Calculated properties

formula & symmetry & system & theory & remark & result \\
\hline
CoAg2Cu & Ama2 & -1% uniaxial strain along [010] & DFT (PBE) & - & N(E) within ~0.2 eV of E$_F$ 0.726 states/eV per atom; electron spin polarization in an energy window around E$_F$ -57.60 %; maximum spin magnetic moment on a single atom 1.573 μB \\
ordered Hf$_{0.5}$Zr$_{0.5}$N & Pmma & biaxially strained by -3.6% in the (010) plane, cell otherwise fixed & r2SCAN meta-GGA & - & N(E) within ~0.2 eV of E$_F$ 0.220 states/eV per atom; E(ε) − E(0) 71.42 meV per atom; average in-plane stress (tensile positive) -28.88 GPa \\
delta-tantalum nitride & - & - & SCAN & - & N(E) within ~0.2 eV of E$_F$ 0.397 states/eV per atom \\
BaWSb$_2$ & I4/mmm & lattice fixed to that of BaCrSb$_2$ & r2SCAN meta-GGA & doubtful & N(E) within ~0.2 eV of E$_F$ 0.354 states/eV per atom \\
MgCu$_3$O$_4$ & P$\bar{4}$3m & external pressure of 4 GPa & DFT (PBEsol) & - & N(E) within ~0.2 eV of E$_F$ 1.103 states/eV per atom; maximum spin magnetic moment on a single atom 0.000 μB \\
Au2In3Sb & R3m & -2.25% biaxial strain in the (0001) plane, other dimensions held & DFT (PBEsol) & - & N(E) within ~0.2 eV of E$_F$ 0.356 states/eV per atom; average in-plane stress (tensile positive) -4.193 GPa \\
Nb$_4$BPTe$_2$ & P$\bar{3}$m1 & - & DFT (PBEsol) & - & N(E) within ~0.2 eV of E$_F$ 0.575 states/eV per atom \\
PdCuNiSn & F$\bar{4}$3m & external pressure of 5 GPa & DFT (PBEsol) & - & N(E) within ~0.2 eV of E$_F$ 0.473 states/eV per atom; average Fermi velocity 7.353 10⁵ m/s \\
SrZrNi$_4$P$_4$ & C2/m & -1% biaxial strain parallel to (100) & optB88-vdW & - & N(E) within ~0.2 eV of E$_F$ 0.317 states/eV per atom \\
L10 iron palladium & P4/mmm & - & DFT (PBE) & - & N(E) within ~0.2 eV of E$_F$ 0.690 states/eV per atom; average Fermi velocity 4.634 10⁵ m/s; electron spin polarization in an energy window around E$_F$ -61.86 %; Hill-averaged shear modulus G$_H$ 75.97 GPa; E$_{Hill}$ 198.1 GPa; single-crystal elastic constant C11 307.7 GPa \\
NbMoN$_2$ & Pmm2 & - & LDA (VWN) & - & N(E) within ~0.2 eV of E$_F$ 0.388 states/eV per atom; average Fermi velocity 4.598 10⁵ m/s \\
HfSTe & P3m1 & - & LDA (VWN) & doubtful & N(E) within ~0.2 eV of E$_F$ 0.186 states/eV per atom \\
MoTe2 & - & sheet & DFT-LDA & - & N(E) within ~0.2 eV of E$_F$ 0.199 states/eV per atom \\
Cd$_3$In & Pm$\bar{3}$m & - & r2SCAN meta-GGA & - & N(E) within ~0.2 eV of E$_F$ 0.325 states/eV per atom; average Fermi velocity 14.76 10⁵ m/s \\
NbWS$_3$Se & P3m1 & uniaxial [11$\bar{2}$0] strain of +2%, laterally clamped & GFN1-xTB (tight binding) & - & N(E) within ~0.2 eV of E$_F$ 0.785 states/eV per atom; E(ε) − E(0) 3.219 meV per atom; axial stress under uniaxial loading (tensile positive) 2.837 GPa \\
PdCoSi2 & P21/m & - & DFT (PBE) & - & N(E) within ~0.2 eV of E$_F$ 0.323 states/eV per atom \\
Mn$_2$PtNi & Pmmm & - & RPBE & doubtful & N(E) within ~0.2 eV of E$_F$ 1.483 states/eV per atom; average Fermi velocity 1.959 10⁵ m/s \\
ordered Ta$_{0.5}$Nb$_{0.5}$Co$_2$ & F$\bar{4}$3m & -1.6% [001] uniaxial strain & DFT (PBE) & - & N(E) within ~0.2 eV of E$_F$ 1.519 states/eV per atom; electron spin polarization in an energy window around E$_F$ -11.97 %; maximum spin magnetic moment on a single atom 0.254 μB; E(ε) − E(0) 2.840 meV per atom; axial stress under uniaxial loading (tensile positive) -4.333 GPa \\
CsCl-type MgLi & - & - & r2SCAN+rVV10 & - & N(E) within ~0.2 eV of E$_F$ 0.384 states/eV per atom; average Fermi velocity 9.628 10⁵ m/s \\
ZrGa2-type TiAl$_2$ & - & - & r2SCAN meta-GGA & - & N(E) within ~0.2 eV of E$_F$ 0.392 states/eV per atom \\
MoRh & P4/mmm & - & r2SCAN meta-GGA & - & N(E) within ~0.2 eV of E$_F$ 0.489 states/eV per atom; average Fermi velocity 7.608 10⁵ m/s \\
ordered CrHf$_{0.5}$Zr$_{0.5}$N$_2$ & P2/m & - & DFT (PBE) & - & N(E) within ~0.2 eV of E$_F$ 0.231 states/eV per atom; electron spin polarization in an energy window around E$_F$ -81.51 %; maximum spin magnetic moment on a single atom 2.192 μB \\
MnCoPt$_3$Ni$_3$ & P$\bar{4}$m2 & -0.75% biaxial strain parallel to (001) & WC & - & N(E) within ~0.2 eV of E$_F$ 1.292 states/eV per atom; electron spin polarization in an energy window around E$_F$ -50.98 %; maximum spin magnetic moment on a single atom 3.034 μB \\
TaRuCoAl & P4mm & - & MS2 & - & N(E) within ~0.2 eV of E$_F$ 0.577 states/eV per atom; average Fermi velocity 2.999 10⁵ m/s \\
ZrVMn & Imma & uniaxial [010] strain of +1.5%, laterally clamped & DFT (PBE) & - & N(E) within ~0.2 eV of E$_F$ 0.853 states/eV per atom; E(ε) − E(0) 2.356 meV per atom; axial stress under uniaxial loading (tensile positive) 3.491 GPa \\
GeSb$_2$Se$_4$ & R$\bar{3}$m & +3.38% [11$\bar{2}$0]/[0001] shear strain & DFT-LDA & doubtful & N(E) within ~0.2 eV of E$_F$ 0.310 states/eV per atom \\
RbWO$_3$ & Pm$\bar{3}$m & - & r2SCAN meta-GGA & doubtful & N(E) within ~0.2 eV of E$_F$ 0.206 states/eV per atom \\
InGa4PSb4 & R3m & +1% biaxial strain in the (10-10) plane & DFT (PBEsol) & - & N(E) within ~0.2 eV of E$_F$ 0.074 states/eV per atom; E(ε) − E(0) 1.652 meV per atom; average in-plane stress (tensile positive) 0.991 GPa \\
Li$_3$Al$_2$ & R$\bar{3}$m & +3% biaxial strain parallel to (0001) & SCAN & - & N(E) within ~0.2 eV of E$_F$ 0.193 states/eV per atom \\
tetragonal lanthanum dicarbide & - & -0.8% [001] uniaxial strain & DFT (PBE) & - & N(E) within ~0.2 eV of E$_F$ 0.344 states/eV per atom; average Fermi velocity 7.174 10⁵ m/s; E(ε) − E(0) 1.156 meV per atom; axial stress under uniaxial loading (tensile positive) -2.823 GPa \\
L12 Pt$_3$Ga & Pm$\bar{3}$m & - & r2SCAN meta-GGA & - & N(E) within ~0.2 eV of E$_F$ 0.636 states/eV per atom; average Fermi velocity 3.627 10⁵ m/s; Hill-averaged shear modulus G$_H$ 87.87 GPa; E$_{Hill}$ 235.0 GPa; single-crystal elastic constant C11 333.1 GPa; single-crystal elastic constant C12 194.1 GPa \\
PdPtSbBi & P3m1 & - & DFT-LDA & - & N(E) within ~0.2 eV of E$_F$ 0.527 states/eV per atom; average Fermi velocity 7.262 10⁵ m/s \\